Calculated properties

gas-phase reaction HfCl(OMe)3 → Hf(OMe)3 + Cl by a collision-limit estimate on CCSD(T)//PBE0-D3(BJ) (remark: not checked against measurements) => upper limit of log10 k∞ (k∞ in s⁻¹) at 200 °C -38.2, upper limit of log10 k∞ (k∞ in s⁻¹) at 300 °C -28.2, upper limit of log10 k∞ (k∞ in s⁻¹) at 400 °C -21.1
AlH2Cl adsorbed on the Ir (111) facet by detailed balance with unit sticking on rev-vdW-DF2 (remark: this method missed its lab check on binding energies; a bond is so stretched that an adsorbate may be little more than its pieces) => common logarithm of the desorption rate coefficient k_des in s⁻¹ at 200 °C -26.1, common logarithm of the desorption rate coefficient k_des in s⁻¹ at 300 °C -18.7, common logarithm of the desorption rate coefficient k_des in s⁻¹ at 400 °C -13.5
β-gallium sesquioxide (C2/m), Co incorporated on the Ga sublattice (Co_{Ga}), in its lowest form at each charge by DD-r²SCAN (remark: not checked against measurements) => charge-state +1 relaxation volume, Fermi level pinned to the valence band edge -4.7 Å3, relaxation volume (charge state +1, electron reservoir at the CBM) 2.5 Å3
amorphous indium gallium zinc oxide with an atomic ratio of In:Ga:Zn = 3:1:1, In atom (bonded to 6 O at 2.07 to 2.41 Å), defect-free, quenched sample 3 by r²SCAN with semicore states (remark: such values missed their lab check, which had only other elements; a learned potential made the glass; the sign means little, as η is near 1) => QCC C_Q for In-115 208 MHz
SiO2(101) surface in the α-cristobalite phase with a silanol number of 4.9 OH/nm² (single silanols), etch step (*O)3Zr(OH) + HCl(g) → (*O)3ZrCl + H2O(g) (HCl replacing OH; Zr in place of the reacting Si atom), 1.63 nm² cell by r²SCAN+rVV10 => ΔE_ZPE (separated reactants → separated products) 0.07 eV
interstitial H in amorphous In-Ga-Zn oxide (In:Ga:Zn = 1:2:1), 171-atom sample no. 1 by DD-PBE0 (remark: a learned potential made the glass; the activation energy is too high, to judge by measurements) => minimax barrier for long-range diffusion starting at the lowest-energy site, charge state +1 1.35 eV
gaseous SiFBrI2, name: bromofluorodiiodosilane by ωB97M-V//ωB97X-D3(BJ) => I 5p character of the excess-electron orbital in the relaxed anion 46 %, Si 3s character of the excess-electron orbital in the relaxed anion 28 %, Si 3p character of the excess-electron orbital in the relaxed anion 13 %, Br 4p character of the excess-electron orbital in the relaxed anion 6 %, excess-electron orbital RMS radius (optimised anion) 2.6 Å
Mo(PF3)4 adsorbed on the Mo (110) facet by RPBE//rev-vdW-DF2 (remark: the same calculation in rev-vdW-DF2 missed its lab check) => ΔEf [Mo(s), HF(g), PH3(g), H2(g) reference] -5.53 eV
pristine α-Al2O3(0001), C atom (in C6H16NSi; bonded to H, 2 C and N; one of 2 alike) of reacted SiH3(NiPr2) (split into C6H16NSi (on Al and O) and H (on Al)), coverage 0.73 per nm² by PBEsol ΔSCF on r²SCAN+rVV10 geometries (remark: its lab check passed, but had no case like this; other products may be lower) => EB(C 1s) (adsorbate-free surface E_vac = 0, calibrated to one experimental line) 291.36 eV
CHNH2 adsorbed on Al/Sc-terminated Al3Sc(111) by rev-vdW-DF2 (remark: this method missed its lab check) => energy of formation from CH4(g), NH3(g) and H2(g) 0.67 eV
gas-phase reaction [ZnMe(NMe2)]2 → 2 ZnMe(NMe2) by r²SCAN-D4//PBE0-D3(BJ) (remark: not checked against measurements) => dissociation enthalpy at 298 K 122.6 kJ mol⁻¹
step in which adsorbed AlH(CH3)2I and adsorbed TiI3 react to give adsorbed Ti(CH3)I3 and adsorbed AlH(CH3)I on Al-terminated Al3Ti(110) by rev-vdW-DF2 => breaking Al-C bond distance at the TS 2.30 Å, dTS(C-Ti), forming bond 2.92 Å, magnitude of the imaginary vibrational wavenumber at the saddle point, slab kept rigid 164 cm^-1, q_ads(TS), net Bader charge -2.32 e, zero-point vibrational energy correction to the forward reaction barrier -0.01 eV